Simulation summary

When the [PO3(OH)]²⁻ dianion in the aqueous phase (tetrahedral configuration, multiplicity 1) is calculated with ωB97M-V/SMD//B3LYP-D4 with no outer waters, the min. Wiberg BO for P–O(oxo) is 1.00, the largest P=O Wiberg bond index is 1.01 and the P-OH bond order (Wiberg) is 0.62. We ran binary-encounter-Bethe (BEB) theory on Hartree-Fock orbitals with an ωB97M-V threshold on gaseous InPhCl2 (name: dichloro(phenyl)indium) (remark: not checked against measurements) and found that its 70 eV total electron ionisation (EI) cross-section is 21.4 Å², its 100 eV total electron ionisation (EI) cross-section is 20.9 Å², its 200 eV total electron ionisation (EI) cross-section is 16.7 Å², its 500 eV total electron ionisation (EI) cross-section is 9.93 Å² and its 1000 eV total electron ionisation (EI) cross-section is 6.06 Å². We ran RPBE//rev-vdW-DF2 on SiI3N(CH3)2* on Si-terminated t-MoSi2(112) (remark: the same calculation in rev-vdW-DF2 missed its lab check) and found that its adsorption energy E_ads (negative = bound) is 0.45 eV and its E_form relative to CH4, NH3, SiH4, HI and H2 gases is 0.66 eV. We ran HSE06 on r²SCAN+rVV10 geometries on polar Pca2₁ ZrO2 containing Sc on 6.25% of cation sites together with compensating O-site vacancies on 1.56% of O sites ((001) layer, -3% biaxial strain, one quasi-random Zr30Sc2O63 structure, lowest polarization-inversion path found with no constraint on the path, 32 formula units) and found that its calculated band gap E_g (at the transition state) is 5.02 eV. When a surface Ge atom (bonded to 3 Ge, and to Hf of the adsorbate; 0.2 Å below the adsorbate-free surface's top heavy atom; one of 2 alike) beside the adsorbed product of the step Hf(NEtMe)4 → Hf(NEtMe)3* + NEtMe* on adsorbate-free Ge(100) with buckled Ge-Ge dimers in a p(2×2) arrangement (coverage = 0.78/nm2) is calculated with HSE06 ΔSCF on r²SCAN+rVV10 geometries (remark: its lab check passed, but had no case like this; a 3p hole stands in for the 3d one; the product may have lower forms), the germanium 3d5/2 ionisation energy referred to the adsorbate-free surface's vacuum level after calibration against a single measured line is 33.45 eV and the Ge 3d5/2 relative binding energy (substrate line set to zero) is -0.37 eV. We ran ωB97M(2)//PBE0-D3(BJ) on the gas-phase reaction FeCpCl(CO)2 → FeCp(CO)2 + Cl and found that its bond dissociation enthalpy at 298 K is 318.3 kJ mol⁻¹. When thermally activated ALD of rhodium on Rh(211) with [RhCp(η4-butadiene)] in the first half-cycle and NH3 in the second (doses: 10 Pa for 2 s then 100 Pa for 10 s, with 5 s purges) is calculated with a mean-field microkinetic model on optB88-vdW//rev-vdW-DF2 (worse than guessing on published processes) (remark: this model missed its lab check; every site acts as a step edge in the model; the precursor already loosens a ligand as it lands; the model has no sink for the precursor's carbon, so any that stays limits growth; no growth of Rh, with solid C favoured; that may be false, as this functional puts deposition too far uphill), the net number of Rh atoms deposited per unit area per cycle at 100 °C is 0.00 atoms/nm², the net number of Rh atoms deposited per unit area per cycle at 200 °C is 0.00 atoms/nm² and the net number of Rh atoms deposited per unit area per cycle at 300 °C is 0.00 atoms/nm². We ran r2SCAN on Fe impurity at the Σ9 (114)[1-10] symmetric tilt grain boundary in body-centered cubic Mo (area per solute atom of 0.84 nm²) (remark: only its sign was checked against measurements) and found that its change in ideal work of separation per segregant atom, Rice-Wang thermodynamic model, segregant at its most favourable site on either fracture surface (negative if embrittling) is -0.06 eV and its change in ideal work of separation per area, solute in its most stable free-surface site on either side is -0.01 J m-2. When Si–Ge bond cleavage in Si(GeH3)(OH)2-GeH3 (SiGe cluster model) by HF with acetic acid in aqueous solution (1 M pre-complexed etchant, +3 explicit H2O, associative route) is calculated with PBE0-D3(BJ)/SMD//B3LYP-D4 (remark: this method missed its lab check), the complexation free energy at 25 °C (reactant complex minus separated reactants) is 13.4 kJ mol⁻¹, the free energy of TS1 (Si–F formation with H transfer) relative to the isolated reactants at 25 °C is 49.2 kJ mol⁻¹, the ΔG for forming the first intermediate, an adduct, from the separate reactants at 25 °C is 42.7 kJ mol⁻¹, the free energy of the second transition state (Si–Ge bond breaking) relative to the isolated reactants at 25 °C is 54.9 kJ mol⁻¹, the Gibbs energy of the 2nd intermediate with respect to the infinitely separated reactants at 25 °C (bond ruptured, new group attached to the centre) is 40.3 kJ mol⁻¹ and the ΔG(TS3, 2 H transfers) vs. separated reactants at 25 °C is 40.5 kJ mol⁻¹. We ran r²SCAN-D4//ωB97X-D3(BJ) on the gas-phase dissociative electron attachment e⁻ + SiMeCl2 → SiMeCl⁻ + Cl (remark: not checked against measurements) and found that its thermochemical onset at 0 K is 2.66 eV. We ran HSE06 on r²SCAN geometries on an O atom (bonded to 2 In and 2 Ga; 3.60 Å from the defect) at interstitial H (charge -1; as H on metal; nearest metals Zn at 1.7 Å, In at 2.1 Å, Zn at 2.9 Å, Ga at 3.0 Å and In at 3.2 Å) in amorphous InGaZnO4 (remark: such values missed their lab check; a learned potential made the glass; usually not the lowest form at this charge; includes a lasting rearrangement of the glass) and found that its NQCC C_Q for ¹⁷O is -2.73 MHz. We ran r2SCAN on polar Pca2₁ ZrO2 containing Er on 6.25% of cation sites together with compensating O-site vacancies on 1.56% of O sites ((001) thin film under +2% epitaxial strain, equal biaxial, one Zr30Er2O63 SQS supercell, single-domain, Cartesian 1 along the longest lattice vector of the polar cell, 3 along +P with fluorite as the zero of polarization) (remark: not checked against measurements) and found that its piezoelectric tensor element e33 is -1.95 C/m2, its piezoelectric tensor element e31 is -3.08 C/m2, its piezoelectric tensor element e32 is -2.11 C/m2, its piezoelectric tensor element e15 is -0.56 C/m2 and its piezoelectric tensor element e24 is 0.50 C/m2. We ran r²SCAN+rVV10 on the reaction C2H3O2* + H2O → AcOH + OH* at a full inhibitor layer of acetic acid (bound by AcOH + OH* → C2H3O2* + H2O; 3.4 per nm²) on OH-terminated a-WO3 (4.1 OH/nm²) as a model for tungsten native oxide (slab cell with a surface area of 1.46 nm²) (remark: one patch of a glass that a learned potential made) and found that its Bader charge of the reacting W atom at the transition state is 3.15 e and its Bader charge of the reacting H atom at the transition state is 0.67 e. We ran r2SCAN on C on Si's site next to Zn on Si's site in diamond cubic Si (Fd-3m) (charge -2, C3v symmetry, local vibrational mode: the only one, 2-fold degenerate) and found that its fraction of the mode's kinetic energy localized on the defect's C atom is 0.81, its fraction of the mode's kinetic energy on a Si atom 1.93 Å from the defect's C atom (largest fraction among 3 such atoms) is 0.06, its kinetic energy fraction of the mode localized on the 2nd largest contributor of the 3 Si neighbors at 1.93 Å from the defect C is 0.06 and its kinetic energy fraction of the mode localised on the 3rd largest contributor of the 3 Si neighbours at 1.93 Å from the defect C is 0.06. We ran ωB97M-V//ωB97X-D3(BJ) on gaseous SiMe3(acac) (name: (acetylacetonato)trimethylsilane) and found that its C 2p character of the added electron's orbital in the geometry-optimised anion is 66 %, its O 2p character of the added electron's orbital in the geometry-optimised anion is 20 %, its H 1s character of the added electron's orbital in the geometry-optimised anion is 9 %, its excess-electron orbital weight outside the occupied free-atom shells (relaxed anion) is 5 % and its root-mean-square orbital radius r_rms of the excess electron (relaxed anion) is 2.0 Å. When the elementary step Ta(NH)F(ad) → TaF(ad) + NH(ad) on ε-TaN(10-11) terminated by N atoms is calculated with RPBE//rev-vdW-DF2 (remark: the saddle has no imaginary mode on a rigid slab), the intrinsic activation energy of the surface step, from the adsorbed reactant is 0.86 eV. When CH3CH(CH3)NCHCNC(CH3)CH3* dissociation to CH3CH(CH3)NCHCNC(CH2)CH3* + H* at the (111) surface of nickel is calculated with harmonic transition-state theory on r²SCAN+rVV10//rev-vdW-DF2 (remark: the same calculation in rev-vdW-DF2 missed its lab check on barriers; its magnetic state may differ from rev-vdW-DF2's), the log10(k_rev/s⁻¹) at 300 °C, per site at unit coverages is 6.0. We ran HSE06 on r²SCAN+rVV10 geometries on Hf0.5Zr0.5O2 (Pca2₁) doped with Ge at 6.25% of the cation sublattice (film orientation (001), biaxial strain +1%, one Hf15Zr15Ge2O64 SQS, switching path: uniform, via Pbcm, oxygen through the cation planes) and found that its calculated band gap E_g (at the transition state) is 4.95 eV. When the reaction Al(EtCp)I* → AlI* + (EtCp)* on Al/Ni-terminated NiAl(110) is calculated with harmonic transition-state theory on rev-vdW-DF2 (remark: this method missed its lab check on barriers), the log10(k_1/s⁻¹), forward step, T = 200 °C is 6.7, the log10(k_1/s⁻¹), forward step, T = 300 °C is 7.6, the log10(k_1/s⁻¹), forward step, T = 400 °C is 8.3 and the log10(k_rev/s⁻¹) at 300 °C, per site at unit coverages is 10.5. When interstitial-type O defect near the boundary of non-crystalline SiO2 on non-crystalline InGaZnO4 (1.6 Å from interface 2 in a-SiO2, bonded to 2 O for q = +2 and to 2 Si for q = -2) is calculated with HISS (remark: one site in one model; not converged with the cell's size; its depth differs with its charge; the same calculation in HSE06 missed its lab check), the defect level (+1/0) above E_V of a-InGaZnO4 is 0.06 eV. When the reaction CHNH* → CNH* + H* on Co/Si-terminated CoSi(100) is calculated with optB88-vdW//rev-vdW-DF2 (remark: not checked against measurements), the ΔE_rxn (species adsorbed separately) is 0.29 eV. When a surface O atom (bonded to 4 Y; 1.8 Å below the surface's top heavy atom; one of 12 alike) of fluorinated bixbyite Y2O3(111), with 3.1 bridging F per nm² is calculated with r²SCAN+rVV10, the minimum bond distance r_min(O–Y) is 2.23 Å and the longest O-Y bond distance is 2.35 Å. We ran ωB97M-V//ωB97X-D3(BJ) on the gas-phase dissociation Rh(C4H6)⁻ → Rh⁻ + 1,3-C4H6 (ligand: butadiene) (remark: not checked against measurements; a ground state's spin is unsure; an atom's spin-orbit lowering may be too small) and found that its 0 K dissociation energy is 1.48 eV. When a vacancy on the nitrogen sublattice (VN) in wurtzite AlN (charge +3, atom: N with 5 Al at 1.93 to 2.20 Å, 4.8 Å from the defect) is calculated with PBEsol ΔSCF on r²SCAN geometries (remark: such values missed their lab check), the N 1s BE shift vs. pristine crystal is 1.71 eV.